DFT results

## Ba2PtPd3Ga4 (space group C222), substitutional silicon impurity at the gallium site (SiGa) (site 2 of 3), 1 out of 12
hybrid DFT (HSE06) results
substitution energy: 0.3 eV

## K4InBr5 (space group I4/m), (0 0 1) surface, 9.8 Å thick film
r²SCAN+D4 results
ionization energy: 5.2 eV